Computed values

- silicon tantalum hafnium oxide glass (Ta/(Si+Ta+Hf) = 0.31, Hf/(Si+Ta+Hf) = 0.18): r²SCAN (remark: a learned potential made the glass) static dielectric constant 7.905
- zinc indium magnesium oxide glass (In/(Zn+In+Mg) = 0.33, Mg/(Zn+In+Mg) = 0.16): r²SCAN (remark: a learned potential made the glass) static dielectric constant 13.138
- aluminum silicon lanthanum oxide glass (Si/(Al+Si+La) = 0.34, La/(Al+Si+La) = 0.29): r²SCAN (remark: a learned potential made the glass) static dielectric constant 11.242
- (Zr0.54Hf0.46)O2 glass: r²SCAN (remark: a learned potential made the glass) static dielectric constant 19.630
- amorphous Hf54Ti24Zr22 oxide: r²SCAN (remark: a learned potential made the glass) static dielectric constant 22.780
- AlBaBON glass (33.2 at.% Al, 11.4 at.% Ba, 2.8 at.% B, 26.8 at.% O and 25.8 at.% N): r²SCAN (remark: a learned potential made the glass) static dielectric constant 11.303
- tantalum titanium oxide glass (Ta0.9Ti0.1O2.45): r²SCAN (remark: a learned potential made the glass) static dielectric constant 19.635
- Zr-Ti-O glass (cation ratio Zr:Ti = 85:15): r²SCAN (remark: a learned potential made the glass) static dielectric constant 25.426